r2SCAN+rVV10 run on rhombohedral AgBr3Ge (No. 161) finished: formation enthalpy = -0.5 eV per atom
PBEsol run on PbIn2Zr2S4 (P-3m1), wavelength: 633, thickness: 10 finished: color coordinate b* = -2, chroma = 7, solar absorption efficiency of a flat surface = 41 %, daylight transmittance at a film thickness of 10 nm = 33 %, hyperbolic bandwidth = 0.07 eV, reflectance contrast between polarisations at 633 nm = 5 points
r2SCAN+rVV10 run on bismuthinite (bismuth sulfide) finished: magnetic moment per atom = 0.0 μB per atom
r2SCAN run on orthorhombic lanthanum dioxymonocyanamide (La2O2(CN2)) (No. 64) finished: εs = 17
HSE06 run on rhombohedral Cu3NbSSe3 (No. 160) finished: theoretical Eg = 2.2 eV
r2SCAN+rVV10 with independent particles and HSE06's gap, where absorption reaches 1 per μm run on elpasolite cesium sodium scandium chloride finished: photon energy at α = 1 × 10⁴ cm⁻¹ = 5.66 eV
PBEsol run on trigonal mercuric iodate (Hg(IO3)2) (No. 143) finished: ε∞ = 5.12, lowest optical phonon frequency at Γ = 34 cm^-1, top of the phonon spectrum at Γ with the LO–TO correction applied = 757 cm^-1, average polar-mode frequency ⟨ω⟩ = 97 cm^-1
r2SCAN, of the electrons alone, at long wavelengths run on trigonal Ca2FP2Sc (No. 164) finished: refractive index (RI) = 2.890, birefringence δ = 0.545